Compound; Case; Functional; Remark; Result
neutral Ca atom interacting with a neutral Ru atom in vacuum; lowest-energy electronic solution found, classical scattering integral over the repulsive part of the pair potential, energy as ECM; scalar-relativistic CCSD(T); not checked against measurements; "MTCS at 100 eV 3.76 Å²; MTCS at 300 eV 2.39 Å²; MTCS at 1000 eV 1.32 Å²; MTCS at 3000 eV 0.656 Å²"
neutral Ge atom interacting with a neutral Se atom in vacuum; lowest-energy electronic solution found, classical scattering integral over the repulsive part of the pair potential, energy as ECM; scalar-relativistic PBE0; not checked against measurements; "MTCS at 100 eV 3.90 Å²; MTCS at 300 eV 2.43 Å²; MTCS at 1000 eV 1.37 Å²; MTCS at 3000 eV 0.708 Å²"
system of two uncharged Cl atoms in free space; lowest-energy electronic solution found, classical scattering integral over the repulsive part of the pair potential, energy as ECM; scalar-relativistic Hartree-Fock; not checked against measurements; "MTCS at 100 eV 3.36 Å²; MTCS at 300 eV 1.94 Å²; MTCS at 1000 eV 0.834 Å²; MTCS at 3000 eV 0.358 Å²"
an isolated pair of neutral Cl and Ti atoms; lowest electronic state found, classical scattering by the repulsive part of the potential, by centre-of-mass energy; scalar-relativistic Hartree-Fock; not checked against measurements; "MTCS at 100 eV 3.40 Å²; MTCS at 300 eV 1.96 Å²; MTCS at 1000 eV 0.921 Å²; MTCS at 3000 eV 0.407 Å²"
neutral Ar atom interacting with a neutral Sr atom in vacuum; lowest-energy electronic solution found, classical scattering integral over the repulsive part of the pair potential, energy as ECM; scalar-relativistic CCSD(T); "not checked against measurements; less sure, as one determinant describes the pair poorly"; "MTCS at 100 eV 4.56 Å²; MTCS at 300 eV 2.57 Å²; MTCS at 1000 eV 1.21 Å²"
neutral O atom interacting with a neutral Si atom in vacuum; lowest-energy electronic solution found, classical scattering integral over the repulsive part of the pair potential, energy as ECM; scalar-relativistic CCSD(T); not checked against measurements; "MTCS at 100 eV 2.03 Å²; MTCS at 300 eV 1.07 Å²; MTCS at 1000 eV 0.443 Å²; MTCS at 3000 eV 0.174 Å²"
neutral La atom interacting with a neutral Ta atom in vacuum; lowest-energy electronic solution found, classical scattering integral over the repulsive part of the pair potential, energy as ECM; scalar-relativistic MP2; "not checked against measurements; far from CCSD(T), as second order isn't enough"; "MTCS at 100 eV 5.57 Å²; MTCS at 300 eV 3.69 Å²; MTCS at 1000 eV 2.15 Å²"
neutral Ru atom interacting with a neutral Lu atom in vacuum; lowest-energy electronic solution found, classical scattering integral over the repulsive part of the pair potential, energy as ECM; scalar-relativistic LDA; not checked against measurements; "MTCS at 100 eV 4.52 Å²; MTCS at 300 eV 3.10 Å²; MTCS at 1000 eV 1.87 Å²; MTCS at 3000 eV 1.06 Å²"
neutral Rb atom interacting with a neutral Nb atom in vacuum; lowest-energy electronic solution found, classical scattering integral over the repulsive part of the pair potential, energy as ECM; scalar-relativistic ωB97M-V; not checked against measurements; "MTCS at 100 eV 5.00 Å²; MTCS at 300 eV 3.10 Å²; MTCS at 1000 eV 1.63 Å²; MTCS at 3000 eV 0.846 Å²"
neutral Be atom interacting with a neutral Sb atom in vacuum; lowest-energy electronic solution found, classical scattering integral over the repulsive part of the pair potential, energy as ECM; scalar-relativistic r2SCAN; not checked against measurements; "MTCS at 100 eV 2.52 Å²; MTCS at 300 eV 1.37 Å²; MTCS at 1000 eV 0.603 Å²; MTCS at 3000 eV 0.248 Å²"
neutral As atom interacting with a neutral Y atom in vacuum; lowest-energy electronic solution found, classical scattering integral over the repulsive part of the pair potential, energy as ECM; scalar-relativistic r2SCAN; not checked against measurements; "MTCS at 100 eV 4.55 Å²; MTCS at 300 eV 2.77 Å²; MTCS at 1000 eV 1.47 Å²; MTCS at 3000 eV 0.780 Å²"
an isolated pair of neutral Mg and Si atoms; lowest electronic state found, classical scattering by the repulsive part of the potential, by centre-of-mass energy; scalar-relativistic LDA; not checked against measurements; "MTCS at 100 eV 2.51 Å²; MTCS at 300 eV 1.37 Å²; MTCS at 1000 eV 0.600 Å²; MTCS at 3000 eV 0.237 Å²"
neutral Cl atom interacting with a neutral Zn atom in vacuum; lowest-energy electronic solution found, classical scattering integral over the repulsive part of the pair potential, energy as ECM; scalar-relativistic CCSD(T); not checked against measurements; "MTCS at 100 eV 3.19 Å²; MTCS at 300 eV 1.87 Å²; MTCS at 1000 eV 0.986 Å²; MTCS at 3000 eV 0.471 Å²"
neutral Mo atom interacting with a neutral Sn atom in vacuum; lowest-energy electronic solution found, classical scattering integral over the repulsive part of the pair potential, energy as ECM; scalar-relativistic r2SCAN; not checked against measurements; "MTCS at 100 eV 5.37 Å²; MTCS at 300 eV 3.35 Å²; MTCS at 1000 eV 1.87 Å²; MTCS at 3000 eV 1.02 Å²"
neutral F atom interacting with a neutral Hf atom in vacuum; lowest-energy electronic solution found, classical scattering integral over the repulsive part of the pair potential, energy as ECM; scalar-relativistic LDA; not checked against measurements; "MTCS at 100 eV 2.85 Å²; MTCS at 300 eV 1.78 Å²; MTCS at 1000 eV 0.953 Å²; MTCS at 3000 eV 0.471 Å²"
neutral Zn atom interacting with a neutral Pt atom in vacuum; lowest-energy electronic solution found, classical scattering integral over the repulsive part of the pair potential, energy as ECM; scalar-relativistic Hartree-Fock; not checked against measurements; "MTCS at 100 eV 4.60 Å²; MTCS at 300 eV 2.93 Å²; MTCS at 1000 eV 1.66 Å²; MTCS at 3000 eV 0.937 Å²"